Task: estimate the r²SCAN result for a Zn atom (neighbours O at 1.84, 1.87 and 1.92 Å; nearest metal Zn at 2.98 Å; 2.12 Å from the defect) at an O vacancy (charge +2; the missing O was bonded to 4 Zn; nearest metals Zn at 1.9 Å, Zn at 2.1 Å, Zn at 2.4 Å, Zn at 3.0 Å and Zn at 3.3 Å) in amorphous Ga-Zn oxide (Ga:Zn = 1:2) (remark: such values missed their lab check; a learned potential made the glass).
Answer: quadrupole coupling C_Q of ⁶⁷Zn 55.4 MHz and field-gradient asymmetry η 0.48